Simulation summary

[DFT-PBEsol] elpasolite Cs2NaYBr6 (Fm-3m, no. 225) (remark: without LO-TO splitting): highest optical phonon frequency at Γ = 202 cm-1
[DFT-HSE06] tetragonal Rb4Sr4AsPBi2 (I4mm, no. 107): theoretical minimum direct energy gap = 1.302 eV